According to AM05, a neutral tellurium vacancy (site 1 of 2) in orthorhombic ordered CdS0.4Te0.6 in Imm2 (30-atom cell, from the pure elements) (remark: doubtful: it includes the strain energy of another functional's geometry) has an E_form of 2.5 eV.

According to PET-MAD-S 1.6 (machine-learned potential), a neutral C vacancy (next to 6 Hf) in Hf3ZrC2N2 in R3m (32-atom cell, from the pure elements) has an E_form of 2.4 eV.

At the r2SCAN+D3(BJ)-ATM level, a neutral silver self-interstitial in cubic Ca6Ag16N in Im-3m (46-atom cell, from the pure elements) shows an E_form of 2.0 eV.

According to r2SCAN-L, a neutral aluminum vacancy (next to 6 Al, 2 Pt, 2 Rh and 4 Ru) in orthorhombic RuRhPtAl3 in Amm2 (24-atom cell, from the pure elements) (remark: doubtful: it includes the strain energy of another functional's geometry) has an E_form of 2.7 eV.

At the GGA-PBEsol level, a neutral magnesium vacancy in monoclinic ordered Mg0.25Cd0.25Zn0.5O in P2/m (32-atom cell, from the pure elements) shows an E_form of 6.1 eV.

According to GGA-PBEsol, a neutral germanium vacancy in cubic PtGeTe in P213 (24-atom cell, from the pure elements) has an E_form of 2.6 eV.

At the GGA-PBEsol level, a neutral Nb interstitial in NbMnAu2 in P4/mmm (32-atom cell, from the pure elements) (remark: doubtful) shows an E_form of 3.8 eV.

According to r²SCAN, a neutral P vacancy (site 1 of 2) in Al4P2AsSb in I-4 (40-atom cell, from the pure elements) has an E_form of 3.8 eV.

At the r²SCAN level, a neutral carbon vacancy in monoclinic CsBC4N4 in C2/c (40-atom cell, from the pure elements) shows an E_form of 2.6 eV.

At the r2SCAN+D3(BJ) level, a neutral In vacancy (site 4 of 7) in In7GaSe6S2 in Pm (32-atom cell, from the pure elements) shows an E_form of 2.8 eV.

According to GGA-PBEsol, a neutral bismuth self-interstitial in rhombohedral In2BiTe in R-3m (28-atom cell, from the pure elements) has an E_form of 1.4 eV.

At the HSE06+D3(BJ) level, a neutral S vacancy (site 3 of 6) in HfSn4S6Se4 in P3m1 (45-atom cell, from the pure elements) (remark: doubtful: it includes the strain energy of another functional's geometry) shows an E_form of 2.0 eV.